DFT results

gaseous SiCl3(OtBu)⁻, doublet, anion of: (tert-butoxy)trichlorosilane; ωB97X-D3(BJ); charge on the Si atom from Hirshfeld population analysis (HPA): 0.23 e; minimum Hirshfeld charge on a single Cl atom: -0.35 e; max. Hirshfeld charge on one Cl atom: -0.23 e; Hirshfeld charge on the tert-butoxide ligand: -0.29 e; Hirshfeld ρ_s(Si): 0.52; minimum Cl atomic spin population (Hirshfeld): 0.06
gaseous SiF2ClI⁻, doublet, anion of: chlorodifluoroiodosilane; ωB97X-D3(BJ); charge on the Si atom from Hirshfeld population analysis (HPA): 0.23 e; per-atom F Hirshfeld charge: -0.24 e; charge on the Cl atom from Hirshfeld population analysis (HPA): -0.32 e; charge on the I atom from Hirshfeld population analysis (HPA): -0.42 e; Hirshfeld ρ_s(Si): 0.49; spin population (Hirshfeld) of each fluorine atom: 0.02
gaseous Si(nPr)Cl3, name: trichloro(propyl)silane; ωB97X-D3(BJ); charge on the Si atom from Hirshfeld population analysis (HPA): 0.36 e; Hirshfeld charge on the propyl ligand: -0.02 e; per-atom Cl Hirshfeld charge: -0.11 e
gaseous SiMeI2⁺, singlet, cation of: diiodo(methyl)silicon; ωB97X-D3(BJ); charge on the Si atom from Hirshfeld population analysis (HPA): 0.45 e; methyl ligand Hirshfeld charge q(Me): 0.11 e; per-atom I Hirshfeld charge: 0.22 e
gaseous SiMe2Br2⁻, doublet, anion of: dibromodimethylsilane; ωB97X-D3(BJ); charge on the Si atom from Hirshfeld population analysis (HPA): 0.15 e; charge per CH3 ligand (Hirshfeld): -0.19 e; per-atom Br Hirshfeld charge: -0.39 e; Hirshfeld ρ_s(Si): 0.56; Hirshfeld spin population on each methyl ligand: 0.05; spin population (Hirshfeld) of each bromine atom: 0.17
gaseous Si(CF3)3⁻, singlet, anion of: tris(trifluoromethyl)silicon; ωB97X-D3(BJ); charge on the Si atom from Hirshfeld population analysis (HPA): -0.09 e; Hirshfeld charge on each trifluoromethyl ligand: -0.30 e
gaseous SiF2(NH3)⁻, doublet, in loosely held pieces, anion of: amminedifluorosilicon; ωB97X-D3(BJ) (remark: the ion is at best metastable); charge on the Si atom from Hirshfeld population analysis (HPA): -0.33 e; per-atom F Hirshfeld charge: -0.30 e; Hirshfeld ρ_s(Si): 0.87; spin population (Hirshfeld) of each fluorine atom: 0.06
gaseous Si(NMe2)3(NEtMe)⁺, doublet, cation of: tris(dimethylamino)(ethylmethylamino)silane; ωB97X-D3(BJ); charge on the Si atom from Hirshfeld population analysis (HPA): 0.49 e; q_min (Hirshfeld, one NMe2 ligand): 0.00 e; highest Hirshfeld charge on an NMe2 ligand: 0.03 e; sum of Hirshfeld atomic charges over the ethylmethylamido ligand: 0.47 e; Hirshfeld ρ_s(Si): 0.02; minimum Hirshfeld fragment spin population ρ_s among the NMe₂ ligands: 0.01
gaseous Si(nPr)(OMe)2⁻, singlet, anion of: dimethoxo(propyl)silicon; ωB97X-D3(BJ); charge on the Si atom from Hirshfeld population analysis (HPA): -0.03 e; Hirshfeld charge on the propyl ligand: -0.30 e; Hirshfeld partial charge of each methoxide ligand: -0.33 e
gaseous SiF4⁻, doublet, anion of: silicon tetrafluoride; ωB97X-D3(BJ) (remark: the ion is at best metastable); charge on the Si atom from Hirshfeld population analysis (HPA): 0.20 e; minimum Hirshfeld charge on a single F atom: -0.32 e; max. Hirshfeld charge on one F atom: -0.28 e; Hirshfeld ρ_s(Si): 0.71; minimum F atomic spin population (Hirshfeld): 0.03; maximum Hirshfeld net spin (α − β) at any one fluorine centre: 0.11
gaseous SiMe2(OtBu)⁻, singlet, anion of: (tert-butoxo)dimethylsilicon; ωB97X-D3(BJ); charge on the Si atom from Hirshfeld population analysis (HPA): -0.07 e; lowest Hirshfeld charge on a single methyl ligand: -0.27 e; most positive Hirshfeld partial charge among the CH3 ligands: -0.26 e; Hirshfeld charge on the tert-butoxide ligand: -0.40 e
gaseous SiH3(tBu)⁺, doublet, cation of: (tert-butyl)silane; ωB97X-D3(BJ); charge on the Si atom from Hirshfeld population analysis (HPA): 0.50 e; Hirshfeld charge on each terminal H atom bonded to the central Si: -0.02 e; Hirshfeld charge on the tert-butyl group: 0.57 e; Hirshfeld ρ_s(Si): 0.24; Hirshfeld spin density on each terminal H of the central Si atom: 0.02; Hirshfeld spin population on the tert-butyl ligand: 0.70
gaseous Si(NMe2)2(OiPr), name: bis(dimethylamido)(isopropoxo)silicon; ωB97X-D3(BJ); charge on the Si atom from Hirshfeld population analysis (HPA): 0.34 e; q_min (Hirshfeld, one NMe2 ligand): -0.11 e; highest Hirshfeld charge on an NMe2 ligand: -0.08 e; Hirshfeld charge q(OiPr): -0.15 e; Hirshfeld ρ_s(Si): 0.66; minimum Hirshfeld fragment spin population ρ_s among the NMe₂ ligands: 0.11
gaseous Si(NH2)(NMe2), name: amido(dimethylamido)silicon; ωB97X-D3(BJ); charge on the Si atom from Hirshfeld population analysis (HPA): 0.17 e; q_Hirshfeld(NH2 ligand): -0.10 e; net charge on the dimethylamino ligand from Hirshfeld population analysis: -0.07 e
gaseous SiF2(NMe2)⁺, singlet, cation of: (dimethylamido)difluorosilicon; ωB97X-D3(BJ); charge on the Si atom from Hirshfeld population analysis (HPA): 0.90 e; per-atom F Hirshfeld charge: -0.09 e; net charge on the dimethylamino ligand from Hirshfeld population analysis: 0.28 e
gaseous SiBr(OMe)3⁻, doublet, anion of: bromotrimethoxysilane; ωB97X-D3(BJ) (remark: the ion is at best metastable); charge on the Si atom from Hirshfeld population analysis (HPA): 0.33 e; charge on the Br atom from Hirshfeld population analysis (HPA): -0.51 e; q_min (Hirshfeld, one OMe ligand): -0.29 e; maximum Hirshfeld group charge q(OMe) of an individual methoxo ligand: -0.27 e; Hirshfeld ρ_s(Si): 0.55; Hirshfeld ρ_s(Br): 0.21
gaseous SiHEt2⁺, singlet, cation of: diethylhydridosilicon; ωB97X-D3(BJ); charge on the Si atom from Hirshfeld population analysis (HPA): 0.60 e; charge from Hirshfeld population analysis on the lone H bound to the central Si: -0.01 e; least positive Hirshfeld charge on one ethyl ligand: 0.13 e; most positive Hirshfeld charge on one ethyl ligand: 0.28 e
gaseous SiH3(SMe)⁻, doublet, in loosely held pieces, anion of: (methanethiolato)silane; ωB97X-D3(BJ) (remark: the ion is at best metastable); charge on the Si atom from Hirshfeld population analysis (HPA): 0.09 e; Hirshfeld ρ_s(Si): 0.00
gaseous SiMeI3⁻, doublet, anion of: triiodo(methyl)silane; ωB97X-D3(BJ); charge on the Si atom from Hirshfeld population analysis (HPA): 0.10 e; methyl ligand Hirshfeld charge q(Me): -0.18 e; minimum Hirshfeld charge on a single I atom: -0.34 e; max. Hirshfeld charge on one I atom: -0.24 e; Hirshfeld ρ_s(Si): 0.39; Hirshfeld spin population of the methyl group: 0.03
gaseous SiH2Et⁻, singlet, anion of: ethyldihydridosilicon; ωB97X-D3(BJ); charge on the Si atom from Hirshfeld population analysis (HPA): -0.35 e; Hirshfeld charge on each terminal H atom bonded to the central Si: -0.16 e; charge on the ethyl moiety from Hirshfeld population analysis: -0.34 e
gaseous SiH2(NCMe)⁻, doublet, in loosely held pieces, anion of: (acetonitrile)dihydridosilicon; ωB97X-D3(BJ); charge on the Si atom from Hirshfeld population analysis (HPA): -0.55 e; Hirshfeld ρ_s(Si): 0.86
gaseous SiCl2(OH), name: dichloro(hydroxo)silicon; ωB97X-D3(BJ); charge on the Si atom from Hirshfeld population analysis (HPA): 0.34 e; minimum Hirshfeld charge on a single Cl atom: -0.13 e; max. Hirshfeld charge on one Cl atom: -0.10 e; Hirshfeld charge of the hydroxo ligand: -0.11 e; Hirshfeld ρ_s(Si): 0.68; minimum Cl atomic spin population (Hirshfeld): 0.11
gaseous Si(iPr)F3, name: trifluoro(isopropyl)silane; ωB97X-D3(BJ); charge on the Si atom from Hirshfeld population analysis (HPA): 0.57 e; Hirshfeld partial charge of the i-Pr group: 0.01 e; per-atom F Hirshfeld charge: -0.19 e
gaseous Si(CF3)3⁺, singlet, rearranged, cation of: tris(trifluoromethyl)silicon; ωB97X-D3(BJ); charge on the Si atom from Hirshfeld population analysis (HPA): 0.46 e
gaseous SiMe2(OEt)⁺, singlet, cation of: ethoxodimethylsilicon; ωB97X-D3(BJ); charge on the Si atom from Hirshfeld population analysis (HPA): 0.73 e; charge per CH3 ligand (Hirshfeld): 0.11 e; Hirshfeld partial charge of the ethoxo group: 0.07 e
gaseous SiF3O, name: trifluorosiloxy radical; ωB97X-D3(BJ); charge on the Si atom from Hirshfeld population analysis (HPA): 0.67 e; charge on the O atom from Hirshfeld population analysis (HPA): -0.15 e; per-atom F Hirshfeld charge: -0.17 e; Hirshfeld ρ_s(Si): 0.07; Hirshfeld ρ_s(O): 0.90; spin population (Hirshfeld) of each fluorine atom: 0.00
gaseous SiMe(NH2)3⁺, doublet, cation of: triamino(methyl)silane; ωB97X-D3(BJ); charge on the Si atom from Hirshfeld population analysis (HPA): 0.55 e; methyl ligand Hirshfeld charge q(Me): 0.04 e; minimum Hirshfeld fragment charge q(NH₂) of one amido ligand: 0.01 e; maximum Hirshfeld charge among the amido ligands: 0.20 e; Hirshfeld ρ_s(Si): 0.02; Hirshfeld spin population of the methyl group: 0.00
gaseous Si(NMe2)2(OH), name: bis(dimethylamido)(hydroxo)silicon; ωB97X-D3(BJ); charge on the Si atom from Hirshfeld population analysis (HPA): 0.34 e; q_min (Hirshfeld, one NMe2 ligand): -0.11 e; highest Hirshfeld charge on an NMe2 ligand: -0.07 e; Hirshfeld charge of the hydroxo ligand: -0.16 e; Hirshfeld ρ_s(Si): 0.67; minimum Hirshfeld fragment spin population ρ_s among the NMe₂ ligands: 0.11
gaseous SiH2(OMe)2⁺, doublet, cation of: dimethoxysilane; ωB97X-D3(BJ); charge on the Si atom from Hirshfeld population analysis (HPA): 0.59 e; Hirshfeld charge on each terminal H atom bonded to the central Si: -0.01 e; q_min (Hirshfeld, one OMe ligand): -0.01 e; maximum Hirshfeld group charge q(OMe) of an individual methoxo ligand: 0.45 e; Hirshfeld ρ_s(Si): 0.04; Hirshfeld spin density on each terminal H of the central Si atom: 0.03
gaseous SiF(NCO)⁻, doublet, anion of: fluoro(isocyanato)silicon; ωB97X-D3(BJ); charge on the Si atom from Hirshfeld population analysis (HPA): -0.22 e; charge on the F atom from Hirshfeld population analysis (HPA): -0.30 e; Hirshfeld charge on the isocyanato ligand: -0.48 e; Hirshfeld ρ_s(Si): 0.81; Hirshfeld ρ_s(F): 0.06; Hirshfeld spin population on the isocyanato ligand: 0.12
gaseous Si(GeH3)Cl3⁺, doublet, cation of: trichloro(germyl)silane; ωB97X-D3(BJ); charge on the Si atom from Hirshfeld population analysis (HPA): 0.38 e; Hirshfeld charge on the germyl ligand: 0.46 e; per-atom Cl Hirshfeld charge: 0.05 e; Hirshfeld ρ_s(Si): 0.26; Hirshfeld spin population on the germyl ligand: 0.45; spin population (Hirshfeld) of each chlorine atom: 0.10
gaseous Si(NH2)(OMe)3⁺, doublet, cation of: aminotrimethoxysilane; ωB97X-D3(BJ); charge on the Si atom from Hirshfeld population analysis (HPA): 0.62 e; q_Hirshfeld(NH2 ligand): 0.44 e; q_min (Hirshfeld, one OMe ligand): -0.03 e; maximum Hirshfeld group charge q(OMe) of an individual methoxo ligand: -0.01 e; Hirshfeld ρ_s(Si): 0.03; Hirshfeld spin on NH2: 0.85